Relaxed structures from a DFT study of the reaction O-BF2* + H2O → O-BF(OH)* + HF (co-reactant's ligand exchange; following O-H* + BF3 → O-BF2* + HF; the grafted B is bonded to one O of the surface) on α-cristobalite SiO2(101) with 4.9 single silanols per nm²

They can include metastable forms, forms that only their symmetry keeps from distorting, and reference structures, such as a clean host or a free molecule. Many lattices were held, and may come from another functional. Learned potentials proposed many of the starting structures, and made any amorphous part.

A slab (1 B, 1 F, 16 H, 65 O and 32 Si atoms), relaxed in r2SCAN+rVV10 with the first 40 atoms held:
115
Lattice="12.8567 0 0 -2.0524 12.6918 0 0 0 22.5" pbc="T T F"
H 7.08 2.814 6
H 3.353 5.987 6
H -0.375 9.16 6
H 8.755 12.333 6
H 1.73 0.184 6.474
H 10.859 3.357 6.474
H 7.132 6.53 6.474
H 3.405 9.703 6.474
O 5.86 1.102 7.332
O 2.133 4.275 7.332
O 11.262 7.448 7.332
O 7.535 10.621 7.332
Si 6.589 2.542 7.355
Si 2.862 5.715 7.355
Si -0.866 8.888 7.355
Si 8.264 12.061 7.355
Si 2.254 0.295 7.843
O 9.267 0.518 7.774
Si 11.383 3.467 7.843
O 5.539 3.691 7.774
Si 7.656 6.64 7.843
O 1.812 6.864 7.774
Si 3.929 9.813 7.843
O 10.941 10.037 7.774
O 0 2.816 7.898
O 9.129 5.989 7.898
O 5.402 9.162 7.898
O 1.675 12.335 7.898
Si 5.232 0.017 8.345
O 2.383 1.84 8.29
Si 1.505 3.19 8.345
O 11.512 5.013 8.29
Si 10.634 6.363 8.345
O 7.785 8.186 8.29
Si 6.907 9.536 8.345
O 4.058 11.358 8.29
O 7.806 2.577 8.414
O 4.078 5.75 8.414
O 0.351 8.923 8.414
O 9.481 12.096 8.414
Si 9.107 1.719 8.853
O 10.409 2.674 8.865
Si 5.381 4.895 8.851
O 6.682 5.851 8.864
Si 1.651 8.063 8.851
O 2.951 9.024 8.867
Si 10.776 11.238 8.85
O -0.771 12.187 8.869
O 5.216 0.63 9.842
O 1.536 3.822 9.827
O 10.681 7.017 9.816
O 6.929 10.195 9.818
O 1.468 7.459 10.339
O 10.534 10.665 10.341
O 8.922 1.148 10.354
O 5.21 4.325 10.352
O 9.267 5.309 11.207
O 5.473 8.526 11.208
Si 4.609 0.438 11.324
O 0.162 2.12 11.278
Si 0.898 3.563 11.282
Si 10.022 6.741 11.257
Si 6.276 9.931 11.264
O 1.753 11.723 11.396
O -0.155 4.746 11.611
O 8.977 7.923 11.597
O 5.262 11.13 11.643
O 3.619 1.657 11.696
Si 9.447 1.347 11.876
Si 5.723 4.56 11.872
Si 1.959 7.658 11.87
Si 11.061 10.816 11.863
O -0.326 10.161 11.982
O 10.919 0.722 12.075
O 7.189 3.93 12.107
O 3.44 7.063 12.103
O 5.854 6.13 12.233
O 2.067 9.228 12.233
O 9.565 2.908 12.273
O -1.631 12.368 12.29
O 5.821 0.473 12.397
Si 12.463 1.07 12.389
O 2.066 3.645 12.395
Si 8.738 4.291 12.36
O 11.183 6.768 12.382
Si 4.977 7.48 12.35
O 7.445 9.926 12.381
Si 1.185 10.565 12.373
Si -0.366 5.885 12.746
Si 8.751 9.044 12.746
O 8.413 0.562 12.842
Si 3.398 2.826 12.809
O 4.678 3.813 12.847
O 0.92 6.865 12.825
O 10.034 10.028 12.834
Si 5.074 12.283 12.762
O 8.957 5.005 13.81
O 5.179 8.183 13.808
O -0.212 1.736 13.862
O 1.307 11.047 13.905
H 9.856 4.95 14.167
O -0.73 5.185 14.171
H 6.079 8.146 14.164
O 8.388 8.317 14.157
O 4.758 11.621 14.223
O 3.074 2.231 14.273
H 8.721 7.421 14.29
H 4.904 10.671 14.32
H 0.586 1.5 14.353
H -0.31 4.34 14.373
H 3.742 1.735 14.77
B 1.227 12.01 14.849
H 3.156 12.306 15.001
F 0.033 12.359 15.329
O 2.311 12.65 15.351

A slab (1 B, 1 F, 16 H, 65 O and 32 Si atoms), relaxed in r2SCAN+rVV10 with the first 40 atoms held:
115
Lattice="12.8567 0 0 -2.0524 12.6918 0 0 0 22.5" pbc="T T F"
H 7.08 2.814 6
H 3.353 5.987 6
H -0.375 9.16 6
H 8.755 12.333 6
H 1.73 0.184 6.474
H 10.859 3.357 6.474
H 7.132 6.53 6.474
H 3.405 9.703 6.474
O 5.86 1.102 7.332
O 2.133 4.275 7.332
O 11.262 7.448 7.332
O 7.535 10.621 7.332
Si 6.589 2.542 7.355
Si 2.862 5.715 7.355
Si -0.866 8.888 7.355
Si 8.264 12.061 7.355
Si 2.254 0.295 7.843
O 9.267 0.518 7.774
Si 11.383 3.467 7.843
O 5.539 3.691 7.774
Si 7.656 6.64 7.843
O 1.812 6.864 7.774
Si 3.929 9.813 7.843
O 10.941 10.037 7.774
O 0 2.816 7.898
O 9.129 5.989 7.898
O 5.402 9.162 7.898
O 1.675 12.335 7.898
Si 5.232 0.017 8.345
O 2.383 1.84 8.29
Si 1.505 3.19 8.345
O 11.512 5.013 8.29
Si 10.634 6.363 8.345
O 7.785 8.186 8.29
Si 6.907 9.536 8.345
O 4.058 11.358 8.29
O 7.806 2.577 8.414
O 4.078 5.75 8.414
O 0.351 8.923 8.414
O 9.481 12.096 8.414
Si 9.108 1.72 8.854
O 10.409 2.677 8.864
Si 5.378 4.893 8.854
O 6.681 5.848 8.865
Si 1.651 8.065 8.854
O 2.954 9.022 8.867
Si 10.776 11.238 8.85
O -0.772 12.188 8.868
O 5.238 0.642 9.836
O 1.532 3.835 9.82
O 10.67 7.009 9.821
O 6.935 10.178 9.822
O 10.538 10.662 10.341
O 8.933 1.152 10.357
O 5.188 4.326 10.357
O 1.458 7.496 10.356
O 0.116 2.132 11.23
O 9.212 5.325 11.21
O 5.468 8.506 11.217
Si 4.594 0.402 11.296
Si 0.87 3.568 11.261
Si 9.992 6.745 11.255
Si 6.261 9.92 11.26
O 1.745 11.677 11.272
O -0.172 4.757 11.594
O 8.964 7.944 11.587
O 5.247 11.128 11.6
O 3.586 1.61 11.658
Si 9.409 1.362 11.893
Si 5.667 4.536 11.892
Si 1.925 7.684 11.897
Si 11.034 10.842 11.87
O -0.351 10.199 12.035
O 10.884 0.761 12.149
O 7.142 3.929 12.131
O 3.405 7.092 12.136
O 9.517 2.927 12.281
O 5.784 6.102 12.276
O 2.026 9.248 12.301
Si 1.171 10.611 12.346
O -1.673 12.398 12.274
O 5.765 0.401 12.412
Si 12.44 1.109 12.38
O 2.032 3.614 12.381
Si 8.688 4.307 12.366
O 11.147 6.758 12.388
Si 4.95 7.481 12.37
O 7.418 9.928 12.39
Si -0.395 5.882 12.741
Si 8.732 9.054 12.745
O 8.355 0.573 12.83
Si 3.346 2.757 12.785
O 4.626 3.749 12.847
O 0.879 6.875 12.83
O 10.004 10.052 12.837
Si 5.049 12.245 12.76
O -0.162 1.806 13.833
O 8.913 5.028 13.815
O 5.171 8.199 13.819
O 1.286 11.316 13.801
H 0.756 1.789 14.148
O 2.955 2.12 14.22
H 9.817 4.976 14.162
O -0.75 5.156 14.156
H 6.075 8.165 14.165
O 8.386 8.312 14.153
H 4.932 10.572 14.25
O 4.81 11.529 14.197
H -0.39 4.273 14.302
H 8.694 7.402 14.256
H 3.498 1.428 14.641
B 2.03 11.43 14.917
F 2.531 10.362 15.532
O 2.183 12.673 15.463
H 2.792 12.685 16.208

A slab (1 B, 1 F, 16 H, 65 O and 32 Si atoms), relaxed in r2SCAN+rVV10 with the first 40 atoms held:
115
Lattice="12.8567 0 0 -2.0524 12.6918 0 0 0 22.5" pbc="T T F"
H 7.08 2.814 6
H 3.353 5.987 6
H -0.375 9.16 6
H 8.755 12.333 6
H 1.73 0.184 6.474
H 10.859 3.357 6.474
H 7.132 6.53 6.474
H 3.405 9.703 6.474
O 5.86 1.102 7.332
O 2.133 4.275 7.332
O 11.262 7.448 7.332
O 7.535 10.621 7.332
Si 6.589 2.542 7.355
Si 2.862 5.715 7.355
Si -0.866 8.888 7.355
Si 8.264 12.061 7.355
Si 2.254 0.295 7.843
O 9.267 0.518 7.774
Si 11.383 3.467 7.843
O 5.539 3.691 7.774
Si 7.656 6.64 7.843
O 1.812 6.864 7.774
Si 3.929 9.813 7.843
O 10.941 10.037 7.774
O 0 2.816 7.898
O 9.129 5.989 7.898
O 5.402 9.162 7.898
O 1.675 12.335 7.898
Si 5.232 0.017 8.345
O 2.383 1.84 8.29
Si 1.505 3.19 8.345
O 11.512 5.013 8.29
Si 10.634 6.363 8.345
O 7.785 8.186 8.29
Si 6.907 9.536 8.345
O 4.058 11.358 8.29
O 7.806 2.577 8.414
O 4.078 5.75 8.414
O 0.351 8.923 8.414
O 9.481 12.096 8.414
Si 9.111 1.723 8.846
Si 1.646 8.066 8.848
Si 10.773 11.237 8.848
O 10.41 2.68 8.862
Si 5.379 4.893 8.856
O 6.681 5.848 8.865
O 2.954 9.016 8.871
O -0.771 12.183 8.869
O 1.55 3.83 9.821
O 10.691 7.016 9.815
O 6.916 10.152 9.839
O 5.268 0.6 9.86
O 8.954 1.149 10.341
O 1.401 7.497 10.342
O 10.507 10.661 10.333
O 5.19 4.327 10.359
O 0.186 2.064 11.204
O 9.227 5.318 11.167
Si 10.02 6.727 11.247
Si 4.644 0.317 11.323
Si 0.912 3.511 11.263
O 5.502 8.486 11.295
Si 6.297 9.902 11.308
O 1.795 11.589 11.263
O -0.153 4.671 11.622
O 8.997 7.917 11.601
O 3.624 1.515 11.694
O 5.305 11.115 11.69
Si 11.045 10.801 11.849
Si 9.46 1.38 11.861
Si 5.692 4.506 11.892
Si 1.914 7.61 11.868
O -0.343 10.127 11.923
O 3.396 7.001 11.995
O 10.924 0.745 12.104
O 7.177 3.91 12.091
O 9.591 2.947 12.235
Si 8.72 4.301 12.33
O 5.779 6.066 12.317
Si 1.16 10.529 12.302
O -1.636 12.348 12.282
Si 12.481 1.064 12.361
O 2.084 3.547 12.374
O 11.18 6.702 12.374
Si 4.907 7.424 12.368
O 2.026 9.162 12.354
O 7.475 9.89 12.412
O 5.766 0.275 12.49
O 8.384 0.651 12.799
Si 3.394 2.692 12.788
O 4.677 3.676 12.839
Si -0.383 5.81 12.751
O 0.905 6.791 12.829
Si 8.78 9.012 12.777
O 10.053 10.012 12.847
Si 5.143 12.257 12.841
O -0.141 1.779 13.807
O 8.928 5.03 13.776
O 1.192 11.218 13.778
O 4.869 8.094 13.852
H 0.761 1.731 14.161
O 2.998 2.079 14.239
H 9.817 4.958 14.154
O -0.745 5.106 14.173
H 8.682 7.325 14.238
O 8.494 8.271 14.189
H -0.415 4.21 14.316
H 5.707 8.324 14.273
O 5.196 11.682 14.337
H 2.985 9.49 14.501
H 3.55 1.416 14.67
H 4.523 11.08 14.691
B 2.058 11.219 14.812
O 2.968 10.25 15.1
F 2.053 12.284 15.618

A slab (1 B, 1 F, 16 H, 65 O and 32 Si atoms), relaxed in r2SCAN+rVV10 with the first 40 atoms held:
115
Lattice="12.8567 0 0 -2.0524 12.6918 0 0 0 22.5" pbc="T T F"
H 7.08 2.814 6
H 3.353 5.987 6
H -0.375 9.16 6
H 8.755 12.333 6
H 1.73 0.184 6.474
H 10.859 3.357 6.474
H 7.132 6.53 6.474
H 3.405 9.703 6.474
O 5.86 1.102 7.332
O 2.133 4.275 7.332
O 11.262 7.448 7.332
O 7.535 10.621 7.332
Si 6.589 2.542 7.355
Si 2.862 5.715 7.355
Si -0.866 8.888 7.355
Si 8.264 12.061 7.355
Si 2.254 0.294 7.843
O 9.266 0.518 7.774
Si 11.383 3.467 7.843
O 5.539 3.691 7.774
Si 7.656 6.64 7.843
O 1.812 6.864 7.774
Si 3.929 9.813 7.843
O 10.942 10.037 7.774
O 0 2.816 7.898
O 9.129 5.989 7.898
O 5.402 9.162 7.898
O 1.675 12.335 7.898
Si 5.232 0.017 8.345
O 2.383 1.84 8.29
Si 1.505 3.19 8.345
O 11.512 5.013 8.29
Si 10.634 6.363 8.345
O 7.785 8.186 8.29
Si 6.907 9.536 8.345
O 4.058 11.358 8.29
O 7.806 2.577 8.414
O 4.078 5.75 8.414
O 0.351 8.923 8.414
O 9.48 12.096 8.414
Si 10.776 11.238 8.849
Si 9.107 1.719 8.853
O 10.409 2.674 8.866
Si 5.381 4.895 8.851
O 6.681 5.852 8.864
Si 1.651 8.064 8.851
O 2.951 9.025 8.867
O -0.772 12.188 8.87
O 5.218 0.636 9.84
O 1.533 3.819 9.829
O 10.678 7.017 9.817
O 6.929 10.198 9.817
O 1.473 7.459 10.339
O 10.535 10.659 10.337
O 8.921 1.14 10.35
O 5.215 4.321 10.351
O 9.274 5.311 11.217
O 5.486 8.527 11.214
Si 4.615 0.444 11.323
O 0.161 2.131 11.299
Si 0.903 3.57 11.29
Si 10.027 6.744 11.262
Si 6.283 9.934 11.266
O 1.762 11.727 11.391
O -0.143 4.757 11.621
O 8.983 7.925 11.61
O 3.623 1.658 11.702
O 5.265 11.129 11.651
Si 9.456 1.338 11.869
Si 5.735 4.556 11.869
Si 1.973 7.662 11.867
Si 11.074 10.815 11.854
O -0.313 10.157 11.966
O 10.927 0.708 12.061
O 7.199 3.923 12.104
O 3.453 7.062 12.1
O 5.868 6.126 12.225
O 2.084 9.233 12.225
O 9.578 2.9 12.257
O -1.615 12.367 12.274
O 5.83 0.48 12.393
Si 12.467 1.061 12.392
O 2.078 3.654 12.396
Si 8.748 4.281 12.361
O 11.192 6.775 12.384
Si 4.99 7.475 12.351
O 7.457 9.937 12.378
Si 1.195 10.565 12.363
Si 8.761 9.056 12.75
O 8.423 0.56 12.842
Si 3.407 2.832 12.812
O 4.69 3.815 12.846
Si -0.354 5.901 12.752
O 0.934 6.878 12.828
O 10.05 10.031 12.834
Si 5.079 12.288 12.764
O 8.968 4.971 13.821
O 5.192 8.167 13.814
O -0.218 1.696 13.877
O 1.308 11.045 13.896
H 9.869 4.919 14.173
O -0.72 5.218 14.184
H 6.093 8.13 14.168
O 8.388 8.353 14.17
O 4.753 11.638 14.229
O 3.09 2.246 14.281
H 4.93 10.697 14.347
H 0.55 1.411 14.388
H -0.237 4.425 14.443
H 8.773 7.487 14.353
H 3.756 1.743 14.773
B 1.221 12.016 14.831
H 3.15 12.303 15.004
F 0.02 12.376 15.29
O 2.302 12.649 15.347

A slab (1 B, 1 F, 16 H, 65 O and 32 Si atoms), relaxed in r2SCAN+rVV10 with the first 40 atoms held:
115
Lattice="12.8567 0 0 -2.0524 12.6918 0 0 0 22.5" pbc="T T F"
H 7.08 2.814 6
H 3.353 5.987 6
H -0.375 9.16 6
H 8.755 12.333 6
H 1.73 0.184 6.474
H 10.859 3.357 6.474
H 7.132 6.53 6.474
H 3.405 9.703 6.474
O 5.86 1.102 7.332
O 2.133 4.275 7.332
O 11.262 7.448 7.332
O 7.535 10.621 7.332
Si 6.589 2.542 7.355
Si 2.862 5.715 7.355
Si -0.866 8.888 7.355
Si 8.264 12.061 7.355
Si 2.254 0.294 7.843
O 9.266 0.518 7.774
Si 11.383 3.467 7.843
O 5.539 3.691 7.774
Si 7.656 6.64 7.843
O 1.812 6.864 7.774
Si 3.929 9.813 7.843
O 10.942 10.037 7.774
O 0 2.816 7.898
O 9.129 5.989 7.898
O 5.402 9.162 7.898
O 1.675 12.335 7.898
Si 5.232 0.017 8.345
O 2.383 1.84 8.29
Si 1.505 3.19 8.345
O 11.512 5.013 8.29
Si 10.634 6.363 8.345
O 7.785 8.186 8.29
Si 6.907 9.536 8.345
O 4.058 11.358 8.29
O 7.806 2.577 8.414
O 4.078 5.75 8.414
O 0.351 8.923 8.414
O 9.48 12.096 8.414
Si 9.109 1.721 8.849
Si 1.645 8.065 8.847
Si 10.778 11.239 8.846
O 10.409 2.678 8.865
Si 5.377 4.893 8.857
O 6.681 5.848 8.866
O 2.954 9.015 8.87
O -0.771 12.189 8.867
O 5.263 0.631 9.843
O 1.555 3.842 9.816
O 10.656 7.01 9.823
O 6.937 10.135 9.845
O 8.946 1.138 10.346
O 1.387 7.493 10.336
O 10.557 10.661 10.335
O 5.185 4.332 10.361
O 0.162 2.107 11.194
O 9.229 5.328 11.235
Si 4.638 0.351 11.303
Si 0.908 3.543 11.258
Si 10.014 6.744 11.276
O 5.503 8.479 11.31
Si 6.313 9.882 11.311
O 1.838 11.601 11.26
O -0.146 4.711 11.613
O 9 7.942 11.65
O 3.605 1.529 11.684
O 5.314 11.106 11.655
Si 11.099 10.841 11.847
Si 9.468 1.359 11.864
Si 5.686 4.502 11.896
O 3.401 6.978 11.948
Si 1.926 7.614 11.852
O -0.292 10.171 11.981
O 10.939 0.739 12.1
O 7.165 3.888 12.086
O 9.569 2.923 12.243
O -1.589 12.397 12.247
Si 12.493 1.089 12.348
O 5.787 6.058 12.332
O 2.077 9.166 12.315
Si 1.232 10.542 12.323
O 5.803 0.358 12.429
O 2.073 3.562 12.376
Si 8.703 4.282 12.362
O 11.196 6.735 12.379
Si 4.901 7.406 12.372
O 7.475 9.895 12.436
O 8.428 0.578 12.823
Si 3.378 2.699 12.791
O 4.664 3.678 12.842
Si -0.37 5.841 12.754
O 0.922 6.817 12.836
Si 8.825 9.069 12.806
O 10.075 10.092 12.838
Si 5.119 12.26 12.773
O -0.134 1.789 13.803
O 8.854 4.945 13.838
O 1.333 11.248 13.78
O 4.98 8.011 13.878
H 0.776 1.763 14.139
O 2.986 2.072 14.233
H 9.754 5.05 14.177
O -0.723 5.129 14.173
H 4.286 8.615 14.165
O 4.879 11.61 14.248
H -0.41 4.224 14.299
O 8.728 8.423 14.283
H 8.19 7.633 14.394
H 3.516 1.368 14.645
H 5.607 11.102 14.619
B 2.082 11.32 14.894
F 2.646 10.23 15.424
O 2.19 12.529 15.516
H 2.809 12.528 16.252
